Simulation summary

- cubic Cu4RhZr (F-43m, #216): r²SCAN nearest-neighbour spacing d(Cu–Cu) 2.40 Å, closest Rh–Cu contact distance 2.83 Å, closest Zr–Cu contact distance 2.83 Å